[r²SCAN (VASP, relaxed)] B substituting for Ge in plane 1 at the interface of amorphous Ti0.33(Si,Ge)0.67 on Si0.5Ge0.5 (site 3, with 1 Ti, 2 Ge and 1 Si neighbors, sample 2): bulk-to-site segregation energy = 0.56 eV, electron injection barrier shift = -0.150 eV, volume change on adding the dopant = -2.26 Å³
[HSE06 with spin–orbit coupling] Si/amorphous Ti0.33Si0.67 interface (sample 1) with B in place of Si at site 4 of layer 2 (neighboring atoms: 1 Ti and 4 Si): bulk-to-site segregation energy = -0.7 eV, electron injection barrier shift = 0.192 eV
[r²SCAN (our DFT code, on VASP's structure)] As_Ge at the a-Ti0.50(Si,Ge)0.50/Si0.5Ge0.5 contact (plane 4, site 3, 1 Ge + 3 Si neighbours, sample 2): bulk-to-site segregation energy = -0.33 eV, electron injection barrier shift = -0.451 eV
[HSE06 with spin–orbit coupling] P_Ge at the a-Ti0.50(Si,Ge)0.50/Si0.5Ge0.5 contact (plane 4, site 3, 1 Ge + 3 Si neighbours, sample 2): bulk-to-site segregation energy = -0.6 eV, electron injection barrier shift = -0.485 eV
[HSE06 with spin–orbit coupling] sample 13 of Si0.5Ge0.5 contacted by amorphous Ti0.50(Si,Ge)0.50 with the Si atom at site 2 of plane 3 (adjacent to 1 Ge and 3 Si) replaced by S: bulk-to-site segregation energy = -1.93 eV, electron injection barrier shift = -0.680 eV
[HSE06 with spin–orbit coupling] amorphous Ti0.50Si0.50 contact on Si (sample 11) with P in place of the Si atom at site 1 in the film (adjacent to 6 Ti and 2 Si): bulk-to-site segregation energy = -0.95 eV, electron injection barrier shift = -0.024 eV
[HSE06 (VASP, unrelaxed, spin orbit: False)] indium dopant replacing silicon at site 1 of atomic plane 3 (coordinated by 4 Si) at the interface between silicon and amorphous Ti0.50Si0.50, sample 11: bulk-to-site segregation energy = -0.8 eV, electron injection barrier shift = 0.359 eV
[HSE06 with spin–orbit coupling] As dopant occupying void site 1, surrounded by 4 Ti and 3 Si atoms, in the film of amorphous-Ti0.50Si0.50-on-Si contact sample 23: bulk-to-site segregation energy = -1.30 eV, electron injection barrier shift = -0.04 eV
[HSE06 with spin–orbit coupling] In_Ge at the a-Ti0.50(Si,Ge)0.50/Si0.5Ge0.5 contact (plane 3, site 3, 2 Ge + 2 Si neighbours, sample 10): bulk-to-site segregation energy = -0.67 eV, electron injection barrier shift = 0.296 eV
[r²SCAN (our DFT code, on VASP's structure)] gallium dopant replacing silicon at site 2 of atomic plane 3 (coordinated by 4 Si) at the interface between silicon and amorphous Ti0.50Si0.50, sample 1: bulk-to-site segregation energy = -0.57 eV, electron injection barrier shift = 0.350 eV
[r²SCAN (VASP, relaxed)] Sb substituting for Ge in plane 3 at the interface of amorphous Ti0.33(Si,Ge)0.67 on Si0.5Ge0.5 (site 4, with 1 Ti, 1 Ge and 3 Si neighbors, sample 4): bulk-to-site segregation energy = -0.39 eV, electron injection barrier shift = -0.211 eV, volume change on adding the dopant = 4.55 Å³
[HSE06 with spin–orbit coupling] Sn for Si in the film (site 7, with 7 Ti and 1 Si as neighbours) at a contact of amorphous Ti0.50Si0.50 on Si, sample 15: bulk-to-site segregation energy = -0.29 eV, electron injection barrier shift = -0.034 eV
[HSE06 with spin–orbit coupling] C substituting for Ge in the film of an amorphous Ti0.50(Si,Ge)0.50 contact on Si0.5Ge0.5 (site 1, 5 Ti and 1 Ge neighbors, sample 13): bulk-to-site segregation energy = -0.6 eV, electron injection barrier shift = 0.206 eV
[r²SCAN (VASP, relaxed)] antimony dopant replacing silicon at site 3 of atomic plane 4 (coordinated by 4 Si) at the interface between silicon and amorphous Ti0.50Si0.50, sample 7: bulk-to-site segregation energy = -0.41 eV, electron injection barrier shift = -0.541 eV, volume change on adding the dopant = 7.34 Å³